Calculated properties

| Formula | Space group | Functional | Remark | Result |
|---|---|---|---|---|
| FePd2PtNi4 | Pm, No. 6 | PBEsol | doubtful: it relaxed to a cell whose proportions differ from the given one's by over 8% | density of states within about 0.4 eV of the Fermi level 1.173 states/eV per atom; spin polarisation near the Fermi level -46.91 %; largest spin moment on one atom 3.082 μB; energy relative to the Pmmm order 3.337 meV/atom |
| IrSeSO8 | Cm, No. 8 | HLE16 | - | reflectance at 589 nm 13.92 %; refractive index at 589 nm 2.151; extinction coefficient at 589 nm 0.257; refractive index at 193 nm 1.708; extinction coefficient at 193 nm 0.825 |